SmPt4Al6 in P-6m2, B_i
functional: r²SCAN
remark: 4f moments left out
B–host binding energy for a single guest atom: -1.64 eV
effective volume of one added boron atom: 9.9 Å³
change in total magnetization of the cell upon insertion of one B atom: 0.00 μ_B

MgZr2N in R-3m, (10-14) surface
functional: r²SCAN
electron work function: 3.7 eV

LuScIr2 in P4/mmm
functional: r²SCAN
shear modulus μ: 61 GPa
modulus of elasticity: 164 GPa

HgTeO3 in P-1
functional: r²SCAN
mean atomic volume: 16 Å3/atom

NdNiGe2 in Cmcm, (111) surface plane, spin polarisation off
functional: r²SCAN
electron work function: 4.0 eV

Ba2ZnF6 in I4/mmm
functional: r²SCAN
remark: with most of the surface rearranged
elongation ratio of the Wulff shape: 1
particle flatness (Wulff model): 1.041
surface area fraction of the dominant form on the equilibrium crystal shape: 91 %
surface energy weighted by Wulff facet area fractions: 0.46 J m-2
formation energy of a 5 nm nanoparticle: -3.604 eV per atom
sphericity of the equilibrium crystal shape: 0.88

MnCoP in Pnma
functional: r²SCAN
heat of formation: -0.6 eV per atom

MgZr3O in Cmcm
functional: r²SCAN, quasi-harmonic to first order
r2SCAN-calculated average linear thermal expansivity at T = 300 K: 8.2 10⁻⁶/K
mean αL (r²SCAN, 300–1000 K): 9.0 10⁻⁶/K
thermodynamic Gruneisen parameter γth at T = 300 K from the r2SCAN meta-GGA: 1.26
r2SCAN thermal pressure coefficient at 300 K: 2.56 MPa/K